{"compound": "Fe1 I1 P1", "space_group": "Pmn21, orthorhombic", "system": "Ge_P center, 1 of 8 replaced", "method": "LDA", "remark": "doubtful: the moment doesn't fit the electron count, so bands are partly filled on this k-mesh", "total spin magnetic moment of the cell [μ_B]": 0.852, "largest atomic spin magnetic moment [μ_B]": 0.386}
{"compound": "Al2 S1 Se1", "system": "free-standing 2D crystal", "method": "PBEsol", "unit-cell parameter a [Å]": 3.632, "vertical distance between the top and bottom atoms [Å]": 4.842}